[r2SCAN, initial state alone] Cu9Si in Cmmm, element: Cu: average Cu 2p3/2 binding energy in the initial-state approximation = 933.00 eV, range of initial-state Cu 2p3/2 binding energies across sites = 0.61 eV